Simulation summary

crystal, symmetry, system, method, remark, result
L12 U₃Si, -, -, r²SCAN+SOC, -, DOS near E_F (about ±0.2 eV) 1.997 states/eV per atom; average Fermi velocity 1.739 10⁵ m/s
Mn3Ag2, I4/mmm, -, hybrid DFT (HSE06), -, DOS near E_F (about ±0.2 eV) 0.417 states/eV per atom; spin polarization near the Fermi level -36.99 %; maximum spin magnetic moment on a single atom 4.442 Bohr magnetons
ZrPt₆Ag intermetallic, No. 123, "+2.4% biaxial strain parallel to (001), zero out-of-plane strain", vdW-DF, -, DOS near E_F (about ±0.2 eV) 0.944 states/eV per atom
Rh₄AuMg₃ intermetallic, No. 141, -, DFT-PBEsol, -, DOS near E_F (about ±0.4 eV) 0.849 states/eV per atom
ordered TiSe₀.₅S₀.₅, No. 164, -, DFT (r2SCAN), -, volume 16.0 Å³ per atom
C4H9Cl2F3O3PTeSb, P21/c, -, rVV10, -, volume 13.1 Å³ per atom
Mg5Pd4Co, P4/mmm, -, MACE-MPA-0 (machine-learned potential), without LO-TO splitting, highest optical phonon frequency at Γ 281 cm-1
C₄H₅BrClN₃, No. 2, P = 1.5 GPa, DFT (LDA), -, theoretical energy band gap 2.11 eV
Cs2NaAsF6, Fm-3m, -, PET-MAD-S 1.6 (machine-learned potential), -, bulk modulus K 40 GPa
NdNb₂Al₄ intermetallic, No. 139, -, DFT-PBEsol, doubtful, volume 18.4 Å³ per atom
ruthenium silicide (RuSi₂), No. 71, -, DFT (r2SCAN), -, theoretical energy band gap 0.00 eV
cesium zinc cobalt hydride (CsZnCoH₆), No. 149, P = 3 GPa, hybrid DFT (HSE06), -, theoretical energy band gap 3.22 eV
FePtAuCu, I-4m2, -, DFT (LDA), -, local orbital moment on the most magnetic species 0.060 Bohr magnetons
Hg₃S₂Se, No. 186, -, MS0, -, E_f -0.16 eV/atom
yttrium gallium aluminum nitride (Y₂GaAlN₄), No. 12, -0.5% axial strain in the [010] direction, DFT-PBEsol, -, volume 11.5 Å³ per atom
VAu₂ intermetallic, No. 63, "+3.6% biaxial strain parallel to (010), zero out-of-plane strain", vdW-DF2, -, DOS near E_F (about ±0.4 eV) 0.893 states/eV per atom; maximum spin magnetic moment on a single atom 2.368 Bohr magnetons